Computed values

| Formula | Symmetry | Method | Result |
|---|---|---|---|
| Y3PtAl3Ge2 | P-62m | DFT (PBEsol) | bulk modulus K 100 GPa |
| intermetallic Mg3La3PdIn2 | P-62m | r²SCAN-L | density of states within about 0.2 eV of the Fermi energy 0.905 states/eV per atom |
| Ca4Zr3TaN8 | R-3m | r²SCAN+D3(BJ) | density of states within about 0.4 eV of the Fermi energy 0.128 states/eV per atom |
| intermetallic Rh3Ga2Al2 | R-3m | DFT (PBEsol) | enthalpy of formation -0.8 eV/atom |